Simulation summary

When an O atom (bonded to 3 In; 3.09 Å from the defect) at interstitial H (charge -1; as a hydroxyl; nearest metals In at 2.5 Å, In at 2.6 Å, In at 2.8 Å, In at 2.8 Å and Zn at 3.4 Å) in In-Ga-Zn oxide (amorphous, 10:1:1 metal atomic ratio) is calculated with HSE06 on r2SCAN geometries (remark: such values missed their lab check; a learned potential made the glass; it may ionize in a larger cell; metals trap two of the electrons, and in HSE06 such forms are almost never as stable as charge +1), the C_Q(¹⁷O) is 6.35 MHz.

We ran r2SCAN+rVV10 on the reaction Si-O + H2 → Si-H + H-O of one molecule with one Si-O bond in amorphous carbon-doped silicon oxide (SiCOH) with a methyl/Si molar ratio of two thirds (represented by Si₂₇C₁₈O₄₅H₅₄) (pre-reaction complex at one representative 1.64 Å Si–O bond, attacked Si coordinated by 3 O and 1 C, leaving O by 2 Si, Si–O–Si angle 138°) (remark: the glass is a bond-switching model) and found that its distance of the departing oxygen atom from the attacked silicon atom is 1.64 angstrom, its distance from the molecule-derived attacking H to the attacked Si site is 3.72 angstrom, its attacking hydrogen–transferred hydrogen separation is 0.74 angstrom and its distance d(O–H) between the leaving and transferred atoms is 3.22 angstrom.

We ran HSE06 (relaxed in HSE06) + transition-state theory with r2SCAN prefactors on O-site vacancy in 1:3 In:Zn amorphous oxide (cation atomic ratio) (realization no. 2 of the 153-atom cell) (remark: a learned potential made the glass; not checked against measurements) and found that its activation energy of the defect diffusion coefficient, charge +2, 100–400 °C is 1.50 eV and its log10 of the Arrhenius prefactor of the diffusivity in cm²/s for charge +2 between 100 and 400 °C is -0.6.

We ran B2GP-PLYP-D3(BJ)//ωB97X-D3(BJ) on gaseous PhPO3H2 (name: phenylphosphonic acid) (remark: not checked against measurements) and found that its adiabatic ionisation energy is 9.28 eV.

When an In atom (neighbours O at 2.06, 2.15, 2.23, 2.25, 2.27 and 2.33 Å; nearest metal Ga at 2.96 Å; 2.87 Å from the defect) at interstitial H (charge 0; as H on metal; nearest metals Zn at 1.7 Å, Ga at 2.2 Å, Ga at 2.7 Å, In at 2.9 Å and Zn at 3.2 Å) in a-InGaZnO₄ obtained at a quenching rate of 3 K ps⁻¹ is calculated with DFT-r2SCAN (remark: a learned potential made the glass; this form is never the stable one in HSE06), the s contribution to the local spin moment in the PAW sphere is -0.002 electrons, the p contribution to the atom's net spin in its projector augmented-wave (PAW) sphere is -0.002 electrons and the atomic d spin population ρd within the PAW radius is 0.000 electrons.

We ran r2SCAN+rVV10 on rescaled rev-vdW-DF2 geometries on Ga in place of one Ta atom in the top plane of the Ta(110) surface (remark: the same calculation in rev-vdW-DF2 missed its lab check on pure metals) and found that its substitutional incorporation energy (Ga source: gaseous GaH₃ minus 3/2 H₂, Ta sink: crystalline Ta) is -2.66 eV and its energy of the impurity at this site relative to the same kind of site 4.6 Å deep (negative means more stable here) is -0.72 eV.

When rutile TiO2 with 2 Al for Ti and 1 O vacancy in 8 formula units (lowest arrangement found, (100) film at 0% biaxial strain, space group Cm, the ideal rutile cell's axes) is calculated with PBEsol on r2SCAN+rVV10 geometries (remark: this method missed its lab check), the high-frequency dielectric constant along a is 5.57, the high-frequency dielectric constant along b is 5.58 and the high-frequency dielectric constant along c is 6.51.

When Co at the (20-21)[1-210] symmetric tilt grain boundary in hcp Ru (substituting for Ru, 1.39 solute atoms per nm²) is calculated with LDA + Landauer transport (remark: the same calculation in r2SCAN missed its lab check on pure metals' clean boundaries; what a magnetic solute adds depends strongly on the functional; the functionals differ on the solute's moment; may not be converged; its magnetic state is unsure), the solute contribution to the specific grain boundary resistance is 0.016 fΩ m², the resistance–area product (RA) is 0.483 fΩ m², the average probability of electron reflection is 42.0 % and the Landauer G/A is 0.8703 ×10¹⁵ S/m².